Simulation summary

Calculations on Al₄Ir₃Co₂ [Pmmm, No. 47] with mBEEF yield a theoretical electronic band gap of 0.00 eV. With HSE06, we obtain for Co₇Ge [Fm3̄m, No. 225] a theoretical electronic band gap of 0.00 eV.